{"formula": "amorphous InGaZnO4", "case": "In atom (with a share of the trapped electrons; neighbours O at 2.10, 2.17, 2.31 and 2.33 Å; nearest metal Zn at 2.57 Å; 1.66 Å from the defect) at an O vacancy (charge 0; the missing O was bonded to 3 In and 1 Zn; nearest metals In at 1.7 Å, Zn at 1.7 Å, In at 2.3 Å, In at 2.6 Å and Ga at 3.6 Å)", "xc": "r2SCAN", "remark": "a learned potential made the glass", "additional s electron count in the atom's sphere compared with its defect-free value": 0.14}